Simulation summary

1. TiHfTe₃Se, freestanding sheet: DFT-PBE workfunction 4.85 eV
2. ZrHf₂C₃ (P3̄m1, trigonal), (101̄0)-oriented surface, 11.4 Å thick: PW91 workfunction 3.86 eV